Computed values

PbBrI [R3m] | HSE06@PBE | calculated lowest direct band-gap energy E_dir: 3.090 eV
NbMoS4, sheet, +3% uniaxial strain in its plane, at right angles to a shortest lattice vector | DFT-PBEsol | unit-cell edge length a: 3.211 Å | cell parameter along the b axis: 5.777 Å | mean nearest-neighbor separation: 2.417 Å | out-of-plane distance between the outermost atoms: 3.091 Å | shortest Mo nearest-neighbour distance: 2.406 Å | maximum distance from Mo to its first-shell neighbors: 2.423 Å
Al3 As2 Sb1 [Imm2] | DFT-PBE | calculated band gap: 1.12 eV
Mo1 O12 W3 [I4mm], -2% isotropic strain within the (001) plane | DFT-PBEsol | E_strain: 15.75 meV per atom | ⟨σ_∥⟩ (tension positive): -8.636 GPa
In1 Li1 Mg6 O8 [P4/mmm], +0.75% isotropic strain within the (110) plane | DFT-PBE | out-of-plane strain normal to (110): -0.342 %
Mo2 Nb1 Ta1 [Pmmm], [010], [001] shear strain component = +4.5% | DFT (LDA) | DOS near E_F (about ±0.2 eV): 0.615 states/eV per atom | Fermi-surface average of v_F: 7.151 10⁵ m/s | E_strain: 11.73 meV per atom | shear stress σ_s: 5.434 GPa
MoReS2Se2 [P-6m2] | PBE+D3(BJ) | heat of formation: -0.52 eV per atom
Co1 Cu1 P2 Y1 [I-4m2], [001] axis strained uniaxially by -1.5% | PW91 | DOS near E_F (about ±0.2 eV): 0.346 states/eV per atom